Computed values

| Compound | System | Theory | Remark | O 1s chemical shift in binding energy, referenced to the average of all O sites in the defect-free film [eV] |
|---|---|---|---|---|
| low-density a-InGaZnO<sub>4</sub> model with ρ = 4.75 g·cm⁻³ | O atom (neighbours Ga at 1.82 Å (which has 4 O), Zn at 1.95 Å (4 O), In at 2.08 Å (5 O)), sample 4, generated by quenching, no defect introduced | LAK ΔSCF on r²SCAN geometries | not checked against measurements; a learned potential made the glass | 0.15 |